DFT results

| compound | symmetry | system | theory | remark | result |
|---|---|---|---|---|---|
| NiSi | Pnma | Na migration by the interstitial mechanism, axes b < a < c | RPBE on r2SCAN geometries | not checked against measurements | migration barrier (along [010]) 1.79 eV; migration barrier (in all three dimensions) 1.84 eV; solution energy at the highest saddle (against bulk Na) 5.71 eV; energy of the true interstitial above the lowest form, where it takes a host atom's site 0.52 eV; migration barrier as a true interstitial, never resting on a host atom's site 1.51 eV |
| amorphous InGaZnO4 | - | O atom (bonded to 1 In, 1 Ga and 1 Zn; 2.82 Å from the defect) at an O vacancy (charge +2; the missing O was bonded to 2 In and 1 Ga; nearest metals In at 2.3 Å, In at 2.5 Å, Ga at 3.0 Å, In at 3.2 Å and Ga at 3.4 Å) | r²SCAN | such values missed their lab check; a learned potential made the glass | quadrupole coupling C_Q of ¹⁷O 5.31 MHz; field-gradient asymmetry η 0.36 |
| gas-phase dissociation SbH2(NEtMe) → SbH(NEtMe) + H | - | - | ωB97M-V//ωB97X-D3(BJ) | not checked against measurements | bond dissociation energy at 0 K 2.63 eV |
| surface reaction MoCl5_ads → MoCl4_ads + Cl_ads on Mo(110) with 8.0 × 10¹⁴ cm⁻² of preadsorbed Cl | - | A = 1.12 nm² | optB88-vdW//rev-vdW-DF2 | this method puts whole depositions too far uphill; the layer rearranges into a higher form than its reference, and a lower one may exist; an adsorbed state may be short-lived | reaction energy (each species adsorbed separately) -0.14 eV |
| a rearranged form of amorphous Al2O3 with OH, after adsorbing 3.6 HF per nm² | - | 1.11 nm² cell | r2SCAN+rVV10 | a rebuilt layer, which a real surface needn't reach; one patch of a glass that a learned potential made | mean Bader charge before the modification (surface Al bonded to 1 F of the added atoms) 2.59 e; mean Bader charge after the modification (surface Al bonded to 1 F of the added atoms) 2.60 e; mean length of the intact back bonds to O before the modification (surface Al bonded to 1 F of the added atoms) 1.875 Å; mean length of the intact back bonds to O after the modification (surface Al bonded to 1 F of the added atoms) 1.882 Å |
| CH3N(CH)CH* fragmentation step giving CH3NCH* + CH* on a RhAl(110) slab with an Al/Rh mixed termination | - | - | harmonic transition-state theory on r2SCAN+rVV10//rev-vdW-DF2 | the same calculation in rev-vdW-DF2 missed its lab check on barriers | log10 of the forward rate constant in s⁻¹ (200 °C) 3.8; log10 of the forward rate constant in s⁻¹ (300 °C) 5.6; log10 of the forward rate constant in s⁻¹ (400 °C) 6.8; log10 of the backward rate constant in s⁻¹ (300 °C, per site at unit coverages) 1.7 |
| Ge (Fd-3m) with N on 1.85% of the Ge sites (8.1×10²⁰ cm⁻³) | - | periodic array of neutral dopants, at the undoped r2SCAN lattice, no spin-orbit coupling, conduction band edge taken at L | LAK on r2SCAN geometries | not checked against measurements | energy of the conduction valley at Γ relative to the band edge (undoped host) 0.032 eV; energy of the conduction valley at 0.81 of the way from Γ to X relative to the band edge (undoped host) 0.301 eV |
| amorphous oxide with a metal composition of In:Ga:Zn = 1:3:6 | - | O atom (bonded to 2 Ga and 1 Zn; to 3 Ga and 1 Zn without the defect; 2.16 Å from the defect) at an O vacancy (charge +2; the missing O was bonded to 1 Ga and 2 Zn; nearest metals Ga at 1.8 Å, Zn at 2.6 Å, Zn at 3.0 Å, Zn at 3.3 Å and Zn at 3.5 Å) | LAK on r2SCAN geometries | such values missed their lab check; a learned potential made the glass; includes a lasting rearrangement of the glass | quadrupole coupling C_Q of ¹⁷O 3.80 MHz |
| wurtzite Zn0.67Mg0.33O with S on 4.17% of the anion sites | - | stress-free, one quasi-random Zn32Mg16O46S2 cell | GGA-PBEsol | not checked against measurements | static permittivity perpendicular to c (at fixed strain) 8.14; static permittivity along c (at fixed strain) 9.26 |
| interstitial B at the metastable form of the coincidence interface of Al-terminated θ-CuAl2(001) with Ta-terminated WC-type TaN(0001) | - | one solute atom per 1.08 nm², matched at 3:15 surface cells, rotated by 15°, TaN strained by 0.1% and -3.7% | r²SCAN | this method missed its lab check; an idealized interface, with no sites tried inside the TaN; the clean interface may be only metastable; the fracture surfaces are metastable; the host has moments that may be an artifact; the conductor would break within itself first | Rice-Wang change in the work of separation per solute atom (negative if embrittling) (solute on the TaN fracture surface) 0.42 eV; change in the work of separation per area (solute on the TaN fracture surface) 0.06 J/m² |
| gas-phase dissociative ionization e⁻ + BCl2(acac) → BCl(acac) + Cl⁺ + 2 e⁻ | - | acac: acetylacetonato | PBE0-D3(BJ)//ωB97X-D3(BJ) | not checked against measurements | thermochemical threshold energy at 0 K 16.25 eV |
| 2H-MoS2 | P63/mmc | F on S's site next to interstitial H, 2H polytype, at the measured lattice, charge 0, Cs symmetry | r²SCAN | - | bond length H-Mo (at the defect) 1.640 Å; bond length F-H (at the defect) 1.732 Å; net spin moment 0 μB |